Computed values

amorphous InGaO_x (In/Ga = 2/1), In atom (bonded to 6 O; 3.16 Å from the defect) at interstitial H (charge -1; as H on metal; nearest metals In at 1.9 Å, In at 1.9 Å, Ga at 2.6 Å, In at 3.2 Å and Ga at 3.3 Å) | r2SCAN meta-GGA (remark: such values missed their lab check, which had only other elements; a learned potential made the glass; usually not the lowest form at this charge; includes a lasting rearrangement of the glass) | ¹¹⁵In quadrupolar coupling constant C_Q: 137 MHz | quadrupolar asymmetry: 0.67